## MgGeN2 in I-42d, tetragonal
r²SCAN results
mean electron effective mass: 0.25 electron masses

## Ti2MoRu in Fm-3m
PET-OMAD-S (machine-learned potential) results
volume: 14.6 Å³ per atom

## BaSrCdAs2 in Cmc21, orthorhombic, -3% (001) biaxial strain, out-of-plane dimension fixed
optB86b-vdW results
calculated smallest direct gap: 0.585 eV

## TiIr in Cmmm, +1.5% biaxial strain in the (001) plane
HSE06 results
density of states within about 0.2 eV of the Fermi level: 0.298 states/eV per atom
mean Fermi velocity: 4.077 10⁵ m/s
energy relative to the unstrained cell: 11.10 meV/atom
mean in-plane stress, positive in tension: 7.930 GPa

## In3B2AsSb4 in R3m, rhombohedral
GGA-PBEsol results
remark: without LO-TO splitting
highest zone-center phonon frequency: 562 cm⁻¹

## NiCo2Sn2 in P-6m2, hexagonal
HSE12 results
remark: not the ground state; doubtful: the run may have ended in a false, metastable or unconverged electronic or spin state; without LO-TO splitting
highest zone-center phonon frequency: 250 cm⁻¹

## Hg2Be3S5 in R3m, rhombohedral
PET-OMat-S (machine-learned potential) results
lowest optical phonon at the zone centre (negative if imaginary): 25.61 cm⁻¹

## TaCu3 in P-6m2, hexagonal
EAM (force field) results
volume: 13.5 Å³ per atom

## Sc2InN in P63/mmc, hexagonal
vdW-DF2 results
density of states within about 0.2 eV of the Fermi level: 0.567 states/eV per atom

## KInP2S6 in Imm2, orthorhombic
r²SCAN results
formation energy: -0.59 eV per atom

## Ag5BrI4 in I4/mmm, -1% biaxial strain in the (110) plane
HSE06 results
calculated band gap: 1.83 eV

## Cd3NCl2I in Pm, monoclinic
rVV10 results
mean electron effective mass: 0.15 electron masses